| Crystal | Symmetry | Functional | Volume [Å³/atom] |
|---|---|---|---|
| AuCuPd₂Sn₄ | P3̄m1, #164 | PET-OMat-S (machine-learned potential) | 21 |
| BaKMo₆Se₆ | P6̄, #174 | PBEsol | 22 |